Simulation summary

crystal	theory	remark	log10(k_rev/s⁻¹) at 300 °C, per site at unit coverages
Al(CH3)2F* dissociation to Al(CH3)2* + F* at the (0001) surface of ruthenium	harmonic transition-state theory on r2SCAN+rVV10//rev-vdW-DF2	the same calculation in rev-vdW-DF2 missed its lab check on barriers; only an estimate, as no saddle converged; a reactant or product has no intact minimum	12.0